DFT results

B2GP-PLYP-D3(BJ)//ωB97X-D3(BJ) gives gaseous Cr(CO)4(N2) (name: tetracarbonyl(dinitrogen)chromium) (remark: not checked against measurements; spin-contaminated) an anion vertical detachment energy of 1.52 eV.
r2SCAN+rVV10 gives GaMe3 adsorbed on α-quartz SiO2(0001) with 9.7 F per nm² (coverage 0.70 per nm², intact) a net Bader charge on the adsorbate of 0.03 e and a vacuum level shift on adsorption of 0.05 eV.
r2SCAN gives an O atom (bonded to 2 Ga and 1 Zn; 2.40 Å from the defect) at an O vacancy with one H 2.7 Å away (charge -1; as H on metal; the missing O was bonded to 1 Ga and 2 Zn; the metals nearest to the vacant site are Ga at 1.4 Å, Zn at 1.8 Å, Ga at 2.9 Å, Zn at 3.4 Å and Ga at 3.7 Å) in low-density a-InGaZnO₄ (ρ = 5.53 g/cm³) (remark: such values missed their lab check; a learned potential made the glass; metals trap two of the electrons, and in HSE06 such forms are almost never as stable as charge +1) a quadrupole coupling C_Q of ¹⁷O of 4.15 MHz and a field-gradient asymmetry η of 0.76.
r2SCAN predicts that the recoil ejection of AlF from the surface of pristine Al(111) after an uptake of 21.8 F atoms nm⁻² (kick along the outward normal to the group AlF as a whole with ligands that it shared with its neighbours, which has 3 Al-Al, 5 Al-F and 1 F-Al bonds to the surface and whose Al lies 1.01 Å below the highest atom, 0.83 nm² cell at 0 K) (remark: this method missed its lab check on differences between elements' cohesive energies) has a frozen-atom removal energy (to take neutral AlF far away with every atom frozen) of 10.95 eV.
r2SCAN gives heavily doped Si (Fd-3m) with N substituting for 0.463% of the host atoms (2.3×10²⁰ cm⁻³) (periodic array of neutral dopants, at the undoped r2SCAN lattice, site symmetry 3m) (remark: not checked against measurements; another form is close in energy, and other methods may prefer it) a mean nearest-neighbor distance of N of 2.168 Å, a shortest nearest-neighbor distance of N of 1.846 Å, a longest nearest-neighbor distance of N of 3.134 Å, a displacement of N from the lattice site of 0.58 Å, a magnetic moment per dopant of 1 μB and a mean nearest-neighbor distance of the replaced atom in the undoped host of 2.357 Å.
HSE06 gives a defect pair of beryllium incorporated on the aluminum sublattice and beryllium incorporated on the aluminum sublattice in 2H-aluminium nitride (charge -1, spin 1/2, about Cs symmetry, nucleus: N with 1 Be at 1.84 Å and 3 Al at 1.86 Å, 2.75 Å from the atom with the most spin) an isotropic ¹⁴N hyperfine coupling a of 10.2 MHz, an axial ¹⁴N hyperfine coupling b (A∥ = a + 2b) of 3.66 MHz, a quadrupole coupling eQVzz/h of ¹⁴N of 0.45 MHz, a field-gradient asymmetry η of 0.32, a net spin on the atom (in its Voronoi cell) of 0.068 electrons and a net s spin on the atom (in its PAW sphere) of 0.004 electrons.
HSE06 on r2SCAN+rVV10 geometries gives an AbbA BccB bilayer of GaSe-type Ga₂SSe with an Se/Se interface, atomic planes S-Ga-Ga-Se-Se-Ga-Ga-S from the bottom (sites lettered from the bottom, anions in capitals) (remark: not checked against measurements) a valence band maximum relative to the vacuum above (at 0.17 of the way from Γ to K) of -6.345 eV, a share of the valence band maximum on layer 1 from the bottom of 49 %, a share of the valence band maximum on layer 2 from the bottom of 51 %, a conduction band minimum relative to the vacuum above (at M) of -3.671 eV, a share of the conduction band minimum on layer 1 from the bottom of 55 % and a share of the conduction band minimum on layer 2 from the bottom of 45 %.
RPBE on rescaled r2SCAN geometries gives B at a vacancy trap on the N sublattice of Ti₂AlN [P6₃/mmc, No. 194] (B next to 6 Ti, including the vacancy's formation, B taken from B2H6 with release of H2, removed N referred to the pure element) (remark: not checked against measurements) a solution energy (without zero-point energy) of 2.41 eV and a solution energy (with zero-point energy from r2SCAN) of 2.11 eV.
rev-vdW-DF2 gives CH₂CH* dissociation into CH₂* and CH* on Ir(100) (remark: not checked against measurements) a reaction energy (each species adsorbed separately) of -0.42 eV.
PBEsol ΔSCF on r2SCAN+rVV10 geometries predicts that a C atom (in C9H17HfN2; bonded to H, 2 C and Hf; one of 5 alike) of reacted HfCp(NMe2)3 (split into C9H17FHfN2 (with F from the slab, with no bond to the surface) and C2H6N (on Si)) on fluorine-passivated Si(100)-2×1 surface with a single F on every dimer atom (coverage 0.85 per nm²) (remark: its lab check passed, but had no case like this; other products may be lower) has a core-level C 1s binding energy (from the vacuum level of the adsorbate-free surface, calibrated to one measured line) of 290.44 eV.
B2GP-PLYP-D3(BJ)//ωB97X-D3(BJ) gives the gas-phase dissociative electron attachment e⁻ + Pd(NH2)(hfac) → Pd(hfac)⁻ + NH2 (hfac: hexafluoroacetylacetonato) (remark: not checked against measurements) a thermochemical threshold energy at 0 K of 0.15 eV.
r2SCAN+rVV10 gives the reaction La-O + H2S → La-SH + H-O of one molecule with one La-O bond in amorphous La2Si2O7 (at one 2.41 Å bond picked for a low transition state, with the attacked La bonded to 7 O, and the leaving O to 1 Si and 2 La at angles of 97° and 121° to the bond) (remark: a learned potential made the glass; other bonds change too) a zero-point correction to the energy of the molecule beside the bond before it reacts (relative to the free gas and the empty glass) of 0.08 eV.